When the neutral V_{O} defect in CaO3Ta (Pm-3m, no. 221) (relative to the pure elements, supercell of 40 atoms) is calculated with MACE-MPA-0 (machine-learned potential), the formation energy is 3.2 eV.
We ran PBEsol on the neutral Sn_{i} defect in As3Sn4 (R-3m, no. 166) (Sn-rich environment, 28 atoms per supercell) and found that its formation energy is 2.0 eV.